Computed values

Calculations on Nb8Co7CuLa8Ca8O48 (P1) with r²SCAN+U yield a maximum magnetic moment on an individual atom of 2.61 Bohr magnetons, a magnetization of 0.02 T and an energetic preference for ferromagnetism over the lowest-lying alternative ordering of -7 meV per magnetic atom.